PBEsol with a finer k-mesh on r²SCAN+rVV10 geometries gives (0001)-oriented wurtzite AlN between shorted (111)-oriented aluminum electrodes (8 cation planes thick, fcc Al strained to fit the film, abrupt single-domain model, polarized from bottom to top, with one N vacancy in the outermost layer at the bottom interface, one per 58 Å², neutral cell) (remark: not checked against measurements; an electrode reconstructed) a vacancy formation energy E_f (N2 reference at 0 K, no correction) of 3.58 eV.
PBEsol on r²SCAN+rVV10 geometries predicts that (0001)-oriented wurtzite Al0.67Sc0.33N between shorted (111)-oriented platinum electrodes (8 cation planes thick, ordered alloy with zigzag chains of the rarer cation, fcc Pt strained to fit the film, abrupt single-domain model, polarized from bottom to top, with one N vacancy in the layer of cation plane 3 from the bottom, one per 55 Å², neutral cell) (remark: not checked against measurements) has a vacancy formation energy E_f (N2 reference at 0 K, no correction) of 3.52 eV.
PBEsol on r²SCAN+rVV10 geometries predicts that an MFM capacitor at 0 V (ferroelectric: Pca21 Hf0.5Zr0.5O2 (111), both electrodes: Ir (111)) (6 cation planes thick, ordered alloy, fcc Ir strained to fit the film, abrupt single-domain model, polarization counted from cubic fluorite, polarized from bottom to top, with one O vacancy just under cation plane 6 from the bottom (by its place in the cubic fluorite), on a site that is fourfold in the bulk, one per 45 Å², neutral cell) (remark: not checked against measurements) has a vacancy formation energy E_f (O2 reference at 0 K, no correction) of 4.85 eV.
r²SCAN+rVV10 gives the TiN/o-Hf0.5Zr0.5O2/TiN stack in short circuit ((001)-oriented Pca2_1 film, Ti-terminated (111) electrodes) (8 cation planes thick, ordered alloy, rock-salt TiN strained to fit the film, abrupt single-domain model, polarization counted from cubic fluorite, polarized from bottom to top, with one O vacancy between cation planes 5 and 6 from the bottom, on a site that is threefold in the bulk, one per 79 Å², neutral cell) (remark: not checked against measurements; the film became distorted at an interface) a vacancy formation energy E_f (O2 reference at 0 K, no correction) of 6.73 eV, a Bader electron transfer from the defect to the bottom electrode atoms of 0.00 and a defect-induced change in total Bader electron population of the top electrode's host atoms of 0.00.